First-principles data

- Cd2 P2 Sr1, (0001)-oriented film, about 15 Å thick, orientation given in the ordered crystal's axes, with lead in place of the outermost cadmium: PBEsol ionization energy 3.55 eV
- Pt1 Si2 Ti1 [No. 11], (010) slab, thickness t = 5.6 Å: PBEsol mean nearest-neighbour (NN) spacing 2.452 angstrom, film thickness t from the outermost nuclear positions 4.008 angstrom, minimum nearest-neighbour distance 2.352 angstrom